Calculated properties

Task: estimate the DFT (PBEsol) result for the (11$\bar{2}$0) facet of sodium silver chloride Na$_{4}$AgCl$_{5}$ [R$\bar{3}$m, no. 166] (t$_{film}$ = 7.9 Å).
Answer: E$_{vac}$ − E$_{CBM}$ 2.58 eV

Task: estimate the HSE06+D3 result for a two-dimensional crystal of magnesium molybdenum fluoride MgMoF$_{6}$ [C2/m, no. 12] (2L).
Answer: E$_{vac}$ − E$_{CBM}$ 5.48 eV